Simulation summary

## a CuInP2S6-type monolayer of CuBiP2S6 in its polar form, the polar form is taken with its dipole pointing up, in an applied vertical field D/ε0, positive upward, atoms held fixed
HSE06 on r2SCAN+rVV10 geometries results
remark: not checked against measurements
out-of-plane electronic polarizability per area over ε0 (slope of the potential step against the field): 5.18 Å

## an α-In2Se3-type monolayer of Al2Se3 in its polar form, the polar form is taken with its fourfold metal below and sixfold above, in an applied vertical field D/ε0, positive upward, atoms held fixed
HSE06 on r2SCAN+rVV10 geometries results
remark: not checked against measurements
out-of-plane electronic polarizability per area over ε0 (slope of the potential step against the field): 7.80 Å